Cr3SiP2 (space group Pnma); r²SCAN; bulk modulus B0 98 GPa